With HSE06-D3(BJ), we obtain for the band of the bend of OH bonded to Hf and Si (one mode per cell) at the reacting site after the step O-HfBr3* + H2S → O-HfBr2(SH)* + HBr (earlier: HfBr4 binds at O-H and loses Br as HBr) on Q³ α-cristobalite SiO2(101) surface (4.9 SiOH nm⁻²) (1.6 nm² cell) (remark: such values missed their lab check in r2SCAN+rVV10; the product may have lower forms) a harmonic wavenumber of 1088 cm-1.